An O atom (neighbours Ga at 1.88 Å (which has 4 O), Zn at 2.03 Å (4 O), Zn at 2.04 Å (4 O), Zn at 2.08 Å (3 O); 2.91 Å from the defect) at interstitial H (charge -1; as H on metal; nearest metals Zn at 1.7 Å, Zn at 1.7 Å, Zn at 2.9 Å, Ga at 3.0 Å and Zn at 3.3 Å) in amorphous multicomponent oxide with In, Ga and Zn cations in a mole ratio of 1:3:6 was studied in HSE06 on r2SCAN geometries (remark: such values missed their lab check; a learned potential made the glass; usually not the lowest form at this charge; includes a lasting rearrangement of the glass), where its C_Q(¹⁷O) equals -2.31 MHz and its quadrupolar asymmetry parameter ηQ equals 0.68.
Within PBEsol (partly with r2SCAN force constants) + T-matrix and Boltzmann transport, a H interstitial in β-Ga2O3 (C2/m) (charge state +1, free-carrier scattering neglected, defect concentration 1 × 10²⁰ cm⁻³, T = 300 K, RTA) (remark: the same calculation in r2SCAN missed its lab check on dopants that give free carriers; the defect's scattering is probably a little low; rough, as an atom is too loosely held to be harmonic) is found to have a phonon frequency at 50% cumulative lattice thermal conductivity of 2.1 THz and a phonon MFP Λ at κ_cum/κL = 50% of 62 nm.
Y-doped monoclinic Hf0.5Zr0.5O2 (P21/c) with Y on 6.25% of cation sites and charge-compensating vacancies on 1.56% of O sites (polar-phase (001) in-plane lattice, ε∥ = -3%, this phase in its lowest-energy epitaxial orientation, single quasirandom Hf15Zr15Y2O63 supercell) was studied in DFT-PBEsol (remark: not checked against measurements), where its relative energy with respect to the ferroelectric Pca2_1 film equals -27.2 meV per formula unit.
CH4 adsorbed on N-terminated ε-TaN(10-11) was studied in r2SCAN+rVV10//rev-vdW-DF2 (remark: the same calculation in rev-vdW-DF2 missed its lab check), where its adsorption energy (negative values indicate binding) equals -0.54 eV.
Within optB88-vdW//rev-vdW-DF2, PH3 adsorbed on the Co/Si-terminated CoSi2(110) surface (remark: the same calculation in rev-vdW-DF2 missed its lab check) is found to have an adsorption energy (negative values indicate binding) of -1.38 eV.
Within r2SCAN+rVV10, SiMe3(OMe) adsorbed on bare Si(100), with buckled dimers (p(2×2)) (coverage 0.85 per nm², reacted: split into SiC3H9O (on Si) and CH3 (on Si), 1 C-O bond opened) (remark: this method missed its lab check; other products may be lower) is found to have an adsorption energy of the reacted state relative to the gas-phase molecule (negative if exothermic) of -4.30 eV.
Within ωB97M-V/SMD//B3LYP-D4 with 12 explicit outer waters, the [Fe(OH)2(H2O)4]⁺(aq)/[Fe(OH)2(H2O)4](aq) half-cell (remark: the method's mean absolute error on like measurements is 0.19 V) is found to have a standard reduction potential on the SHE scale of 0.33 V.
the gas-phase dissociative electron attachment e⁻ + GeH3(OiPr) → GeH2(OiPr)⁻ + H was studied in PBE0-D3(BJ)//ωB97X-D3(BJ) (remark: not checked against measurements), where its thermodynamic threshold (T = 0 K) equals 1.58 eV.
Within DFT-r2SCAN, Ta substituting for Cu in θ-CuAl2 (remark: not checked against measurements) is found to have a lowest eigenvalue of the elastic dipole tensor (positive for lattice expansion) of 10.0 eV, a middle principal value of the elastic dipole tensor Pij (positive = expands the crystal) of 10.0 eV and a largest eigenvalue of the defect force-dipole tensor (positive when the defect expands the lattice) of 11.8 eV.
Within r2SCAN+rVV10, the reaction O-H* + SiMe3(NHSiMe3) → O-SiMe3* + SiMe3(NH2) (SiMe3(NHSiMe3) = hexamethyldisilazane) on amorphous SiO2 with 4.1 OH per 100 Å² of surface (1.45 nm² supercell) (remark: one patch of a glass that a learned potential made; the reference surface relaxed to a lower form; the slab has a lower form) is found to have a product-state length of the newly formed Si–O bond of 1.69 angstrom.
Within LAK on r2SCAN geometries, rhombohedral (R3m) InGaZnO4 in which 6.25% of the Zn is replaced by Be ([Be] = 7.7×10²⁰ cm⁻³) (ordered uncharged dopants in a crystal with separate gallium and zinc layers, r2SCAN-optimized lattice of the undoped material, spin-orbit effects ignored) (remark: not checked against measurements) is found to have a conduction-band velocity normalised to the undoped value, after correction for supercell folding, at the energy to which one electron per dopant would fill the band of 0.99, a retained spectral weight (unfolded conduction band, at the level for 1 electron/dopant) of 99 %, a site-projected CB weight on Be (at the filling level for 1 electron/dopant) of 0.2 % and a percentage contribution of the replaced atom to the undoped conduction band, at the level it would fill to if each dopant gave one electron of 0.5 %.
Within DFT-r2SCAN, Ir substituting for Ti in anatase TiO2 is found to have a Bader charge of the Ir atom in charge state -1 of 1.64 e.
H substituting for O in a stack of amorphous HfO2 sandwiched between TiN(001) electrodes, with 5.2 nm⁻² of excess O (interface 1, 2.6 Å from the electrode's outermost plane, site bonded to 1 Hf and 1 Ti, 8.6×10¹³ /cm²) was studied in DFT-HSE06 (remark: one site in one model; the defect moves or rebonds away from this site; not checked against measurements), where its E_f at the electrode's EF (H2 and O2 molecule references) equals 3.07 eV.
the gas-phase ion-pair formation e⁻ + CoHF → CoF⁺ + H⁻ + e⁻ was studied in CCSD(T)//ωB97X-D3(BJ) (remark: not checked against measurements), where its thermodynamic threshold (T = 0 K) equals 10.91 eV.
A C atom (bonded to 3 H and C; one of 2 alike) of intact adsorbed acetylacetone (enol) on clean NiSi(010) slab (Miller indices referred to the Pnma cell with b shortest) (areal coverage of 0.89 per square nanometer) was studied in r2SCAN ΔSCF on r2SCAN+rVV10 geometries (remark: its lab check passed, but had no case like this; the thin slab distorts; the surface is metastable, as it has a lower form), where its BE(C 1s) relative to the Fermi edge with single-line experimental calibration equals 285.12 eV.
Within DFT-r2SCAN, the O-site Cl dopant in low-density a-InGaZnO4 (5.24 g/cc) (site mean) (remark: a learned potential made the glass; not checked against measurements; some of its traps are shallow in r2SCAN, and may ionise in a larger cell) is found to have an Ec − ε(1−/1+) of -0.65 eV.